interstitial F at the coincidence interface of Al-terminated θ-CuAl2(001) with TiN(001) (lowest-energy interstitial site, 1 solute per 0.72 nm², 1:4 surface-cell coincidence, twist 0°, TiN strain 0.3% and 0.3%) was studied in DFT (r2SCAN) (remark: not checked against measurements; an idealized interface, with no sites tried inside the TiN), where its energy change on segregation from an interstitial site in bulk CuAl2 (negative if energetically favourable) equals -0.88 eV.
C2H2 adsorbed on hydroxylated α-Al2O3(0001) with 15.3 × 10¹⁴ bridging OH per cm² (non-dissociative adsorption, θ = 0.73 nm⁻²) was studied in r2SCAN+rVV10 (remark: not checked against measurements), where its E_ads (negative for stable adsorption) equals -0.35 eV.
Within rev-vdW-DF2, AlH3 on the (110) surface of molybdenum (remark: this method missed its lab check on binding energies; some starts fell apart, so it may be short-lived) is found to have a Gibbs free energy change on adsorption (harmonic) at 200 °C and 10 Pa of -1.99 eV, a Gibbs free energy change on adsorption (harmonic) at 300 °C and 10 Pa of -1.76 eV and a Gibbs free energy change on adsorption (harmonic) at 400 °C and 10 Pa of -1.52 eV.
Within r2SCAN+rVV10, the reaction Si-H* + GeCl4 → Si-Cl* + GeHCl3 on H/Si(100)-(2×1) at one H per dimer atom (lateral cell area: 1.18 nm²) (remark: not checked against measurements) is found to have a ΔE, separated reactants → adsorbed products of -0.66 eV, a reaction energy to the fully separated products, referenced to the separated reactants of -0.39 eV and a ΔE_des (gaseous product) of 0.27 eV.
Within r2SCAN+rVV10, tetragonal (P42/nmc) ZrO2 with La on 3.12% of the cation sites and Nb on 3.12% of the cation sites (stress-free, one quasi-random Zr30LaNbO64 cell) is found to have a mean Bader net atomic charge on lanthanum of 2.15 e, a mean Bader net atomic charge on zirconium of 2.70 e, a mean Bader net atomic charge on niobium of 2.83 e and a mean Bader net atomic charge on oxygen of -1.34 e.
Within RPBE at r2SCAN's lattice, B on Si's site next to O on N's site in beta-Si3N4 (space group P63/m) (charge 0, Cs symmetry, local vibrational mode: the only one, mainly a stretch of N-B) (remark: may lie within the host's longitudinal optical band) is found to have a harm. freq. of 1164 1/cm.
An O atom (bonded to 1 In, 1 Ga and 2 Zn; 3.11 Å from the defect) at interstitial H (charge -1; as a hydroxyl; nearest metals Ga at 2.2 Å, Zn at 2.4 Å, Ga at 2.4 Å, In at 2.9 Å and Ga at 3.0 Å) in glassy InGaZnO4 was studied in DFT (r2SCAN) (remark: not checked against measurements; a learned potential made the glass; metals trap two of the electrons, and in HSE06 such forms are almost never as stable as charge +1; includes a lasting rearrangement of the glass; without the cell's charged background, about 0.2 eV higher per unit of positive charge; with the core hole its sign may differ), where its initial-state O 1s binding energy relative to the average for oxygen in the defect-free film equals 0.16 eV and its defect-induced initial-state shift in the O 1s binding energy of the same atom equals -0.18 eV.
A surface O atom (bonded to H and Si, and to Si of the adsorbate; donating an H bond to O; 0.1 Å below the adsorbate-free surface's top heavy atom) beside intact adsorbed SiF2 on amorphous SiO2 with 4.1 OH per nm² (coverage 0.69 per nm²) was studied in PBEsol ΔSCF on r2SCAN+rVV10 geometries (remark: its lab check passed, but had no case like this; one small patch, and a learned potential made the glass; the surface is metastable, as it has a lower form; at best metastable, as a reacted form is lower), where its O 1s BE (vs. E_vac of the adsorbate-free surface, one-point calibration to experiment) equals 538.81 eV and its O 1s relative binding energy (substrate line set to zero) equals 0.65 eV.
ClF3 adsorbed at the bare TiN(111) surface terminated by Ti atoms (coverage 1.08 per nm², reacted: split into Cl (on Ti) and 3 × F (on Ti), 3 Cl-F bonds opened) was studied in r2SCAN+rVV10 (remark: this method missed its lab check; may include a change of the slab's magnetic state; the slab's magnetism is unchecked; the slab's magnetism is probably much exaggerated), where its reactive chemisorption energy, gas-phase reference (negative = exothermic) equals -18.74 eV.
The reaction O-H* + HfCl4 → O-HfCl3* + HCl at a full inhibitor layer of hexanethiol (bound by HexSH + OH* → C6H13S* + H2O; 4.2 per nm²), less one molecule per cell, on amorphous HfO2 with 6.7 OH per nm² (1.19 nm² cell) was studied in HSE06-D3(BJ)//r2SCAN+rVV10 (remark: not checked against measurements; one patch of a glass that a learned potential made; the separated products may be too high), where its reaction energy to the fully separated products, referenced to the separated reactants equals -1.29 eV.
Sc_C in 4H-SiC (at the 2b Wyckoff position with 4 Si nearest neighbours, average distance 1.88 Å) was studied in hybrid DFT (HSE06) (remark: a lower state may be missing; a charge may not be stable; not checked against measurements), where its luminescence band width at room temperature for capture of a hole by the defect with charge -1 equals 0.42 eV.
Within HSE06 ΔSCF on r2SCAN geometries, Li_i in GaAs (charge +1, atom: As with 4 Ga at 2.48 to 2.50 Å and 1 Li at 2.50 Å, 2.5 Å from the defect) (remark: such values missed their lab check; one k-point can split like atoms by about 0.3 eV) is found to have a binding-energy shift of the As 3d photoemission peak from its position in the defect-free material of 0.35 eV.
gaseous SiMe3(acac) (name: (acetylacetonato)trimethylsilane) was studied in PBE0-D3(BJ)//ωB97X-D3(BJ) (remark: not checked against measurements), where its IE_v equals 8.60 eV, its adiabatic IP (cation fragments into a weakly bound complex) equals 7.10 eV, its AEA equals 0.33 eV and its E(neutral) − E(anion) at the anion's equilibrium geometry equals 0.97 eV.
the gas-phase dissociative ionization e⁻ + MoCl4Br → MoCl3Br + Cl⁺ + 2 e⁻ was studied in B2GP-PLYP-D3(BJ)//ωB97X-D3(BJ) (remark: not checked against measurements), where its 0 K thermochemical threshold energy equals 14.92 eV.
AlCl3F* on Al-terminated RuAl(100) was studied in RPBE//rev-vdW-DF2 (remark: the same calculation in rev-vdW-DF2 missed its lab check), where its formation energy referenced to solid Al and gas-phase HCl, HF and H2 equals -6.60 eV.
Within transition-state theory on HSE06-D3(BJ)//r2SCAN+rVV10, the reaction [C5H7O2]* + HfCl4 → Cl* + [C5H7O2]HfCl3* at a full inhibitor layer of acetylacetone (enol) (bound by Hacac + OH* → C5H7O2* + H2O; 2.8 per nm²) on wurtzite CoO(0001) with 5.7 bridging OH per nm² (a model of cobalt's native oxide) (1.40 nm² cell, gas at 10 Pa) (remark: not checked against measurements; from a constrained structure, not a true saddle; with estimated vibrations) is found to have a k_B T² d ln k/dT for the reaction from the adsorbed state at 250 °C of 0.63 eV, a log10 of the rate constant from the adsorbed state in s⁻¹ at 250 °C of 7.0 and a log10 of the reaction probability at 250 °C of 0.0.
Within r2SCAN+rVV10, the reaction Ca-O + H2O → Ca-OH + H-O of one molecule with one Ca-O bond in amorphous CaMgSi2O6 (at one 2.24 Å bond picked for a low transition state, with the attacked Ca bonded to 5 O, and the leaving O to 1 Si, 1 Mg and 1 Ca at angles of 99° and 107° to the bond, with the molecule beside it, before it reacts) (remark: a learned potential made the glass; other bonds change too) is found to have a leaving-group distance d(Ca–O_lg) at the attacked Ca of 2.30 Å, a distance from the molecule-derived O to the attacked Ca site of 2.41 Å, an interatomic distance between the reacting molecule's O and the migrating H of 1.00 Å and a distance of the transferred hydrogen atom from the leaving oxygen atom of 1.68 Å.
the gas-phase dissociative electron attachment e⁻ + Si(OMe)3(OEt) → Si(OMe)3 + OEt⁻ was studied in PBE0-D3(BJ)//ωB97X-D3(BJ) (remark: not checked against measurements), where its 0 K thermochemical threshold energy equals 3.54 eV.
Within hybrid DFT (HSE06), Cl_i in monoclinic ZrO2 (space group P2_1/c, monoclinic) (remark: a lower state may be missing; a further charge may be stable; this method missed its lab check) is found to have a highest stable charge state of 3 e and a lowest thermodynamically stable charge state of -1 e.
Va_Mo in Mo5Si3 (space group I4/mcm, tetragonal) (site of multiplicity 16 and site symmetry m..) was studied in DFT (r2SCAN), where its relaxation volume in a 128-site supercell equals -3.5 Å³.
Hf2Ni2Sn (space group P4_2/mnm, tetragonal) (geometry optimized at the r²SCAN level) was studied in r2SCAN + Boltzmann transport with a constant relaxation time (remark: this method missed its lab check on Hall coefficients for a constant mean free path; the mean Hall coefficient's sign depends on the scattering that is assumed), where its weak-field ordinary Hall coefficient at 295 K with the magnetic field along the a axis equals 1.38 ×10⁻¹⁰ m³/C, its ordinary Hall coefficient R_0 in the low-field limit (T = 295 K, H ∥ c, negative for electrons) equals 13.7 ×10⁻¹⁰ m³/C and its orientationally averaged weak-field ordinary Hall coefficient at 295 K equals 5.50 ×10⁻¹⁰ m³/C.
Within hybrid DFT (HSE06), La on Ge's site in cristobalite-like GeSe2 (space group I-42d) (with the pure elements as reservoirs) (remark: a hybrid suits this metal reservoir poorly; not checked against measurements) is found to have a midgap formation energy of -2.52 eV, a ground-state defect charge for E_F − E_V = E_g/2 of -1 e, a formation energy (charge +1, Fermi level at VBM) of -2.89 eV, a formation energy (charge 0, Fermi level at VBM) of -2.11 eV and a formation energy (charge -1, Fermi level at VBM) of -1.28 eV.
Within optB88-vdW//rev-vdW-DF2, the decomposition CH3CHC* → CH2CHC* + H* over Si-terminated IrSi(011), indexed with b < a < c (remark: not checked against measurements) is found to have a ΔE_rxn (species adsorbed separately) of 0.02 eV.
substitutional defect As_Se in an unsupported InSe sheet one monolayer thick was studied in hybrid DFT (HSE06) (remark: such sites, shapes and spins missed their lab check), where its net spin magnetic moment (q = +1) equals 0.0 μB, its shortest As–In bond length, charge state +1 equals 2.59 Å, its atomic charge of As by Bader partitioning, total charge +1 equals -0.53 e, its net spin magnetic moment (q = 0) equals 1 μB, its shortest As–In bond length, charge state 0 equals 2.61 Å and its atomic charge of As by Bader partitioning, total charge 0 equals -0.59 e.
The reaction HfCp(NMe2)3 → C11H22HfN3* + H* (by C-H scission; HfCp(NMe2)3 = (cyclopentadienyl)tris(dimethylamido)hafnium) at a full inhibitor layer of methanesulfonic acid (bound by MeSO3H → CH3SO3* + ½ H2; 5.7 per nm²) on bare Ru(0001) (1.57 nm² cell) was studied in r2SCAN+rVV10 (remark: an inhibitor lifts off the surface, over an unknown barrier; includes a rearrangement of the surface; the inhibitors move aside, over an unknown barrier), where its Bader net atomic charge of the reacting Ru at the saddle point equals 0.04 e, its Bader net atomic charge of the reacting C at the saddle point equals 0.54 e and its Bader net atomic charge of the reacting H at the saddle point equals -0.08 e.
Within B2GP-PLYP-D3(BJ)//ωB97X-D3(BJ), gaseous HfCp(NMe2) (name: (cyclopentadienyl)(dimethylamido)hafnium) (remark: not checked against measurements) is found to have an IE_v of 5.96 eV and an adiabatic ionisation energy to the rearranged cation of 5.36 eV.
Vacancy-mediated migration of titanium in MoSi2 (space group I4/mmm, tetragonal) (occupying the Mo lattice site, associated with a missing Mo atom) was studied in RPBE on r2SCAN geometries (remark: not checked against measurements; a structure wasn't relaxed in its final electronic state; an upper bound; activation energies built on it missed their lab check), where its E_m in the (001) plane equals 5.72 eV, its upper-bound activation energy for migration in three dimensions equals 8.29 eV and its peak energy of the highest impurity–vacancy exchange step, measured from the most strongly bound impurity–vacancy pair equals 4.21 eV.
an isolated neutral C–O atom pair (C → O (at rest), vs. E_lab, classical scattering on the repulsive part of V(r), lowest state found) was studied in scalar-relativistic r2SCAN (remark: not checked against measurements), where its nuclear stopping power per unit atomic number density at 175 eV equals 94.5 eV Å², its nuclear stopping power per unit atomic number density at 525 eV equals 160 eV Å², its nuclear stopping power per unit atomic number density at 1751 eV equals 197 eV Å² and its nuclear stopping power per unit atomic number density at 5252 eV equals 195 eV Å².
Within transition-state theory on HSE06-D3(BJ)//r2SCAN+rVV10, the reaction NH3(g) → NH2* + H* (dissociative adsorption; NH2 goes to the Si atom and H to the Ge atom) at the two atoms of one dimer (bare Si and bare Ge) on clean Si(001)-2×1 (2.36 nm² cell) (remark: r2SCAN+rVV10 missed its lab check on barriers) is found to have a base-10 logarithm of the rate constant (s⁻¹) at 1000 °C, with the adsorbed state as the initial state of 8.2.
Within ωB97X-D3(BJ), the gas-phase protolysis Rh(acac)3 + CH3OH → Rh(CH3O)(acac)2 + Hacac (Hacac: acetylacetone (enol), acac: acetylacetonate) is found to have an entropy of reaction at 298 K and 1 bar of 45.2 J/(mol K) and a reaction zero-point energy change ΔE_ZPE of -1.3 kJ/mol.
Within DFT (r2SCAN), a Ga atom (bonded to 4 O; to 5 O without the defect; 2.12 Å from the defect) at an O vacancy (charge +2; the missing O was bonded to 3 Ga; nearest metals Ga at 2.0 Å, Ga at 2.1 Å, Ga at 2.2 Å, Zn at 2.7 Å and Zn at 3.1 Å) in a-InGaZnO (In:Ga:Zn = 1:2:1) (remark: not checked against measurements; a learned potential made the glass; without the cell's charged background, about 0.2 eV higher per unit of positive charge; with the core hole its sign may differ) is found to have an initial-state Ga 1s binding energy relative to the average for gallium in the defect-free film of -0.11 eV and a defect-induced initial-state shift in the Ga 1s binding energy of the same atom of 0.09 eV.
SiMe3(NHSiMe3) adsorbed on bare C54-TiSi2(001) (coverage 0.64 per nm², intact) was studied in r2SCAN+rVV10 (remark: the thin slab distorts; the surface is metastable, as it has a lower form; a bond of the surface opens), where its adsorption-induced deformation energy of the surface equals 0.19 eV, its deformation energy of the adsorbate equals 0.15 eV, its ΔE_int of the deformed adsorbate and slab equals -1.53 eV and its non-local van der Waals contribution to the adsorption energy equals -0.54 eV.